When the reaction of MoHCl3 with H2 to form MoH2Cl2 and HCl in the gas phase is calculated with ωB97X-D3(BJ), the Mo-H distance (new bond in the first product) is 1.67 Å, the Mo-H Mayer bond order (new bond in the first product) is 0.98, the Hirshfeld charge on the Mo in the first product is 0.56 e, the H-Cl distance (new bond in the second product) is 1.28 Å and the H-Cl Mayer bond order (new bond in the second product) is 0.99.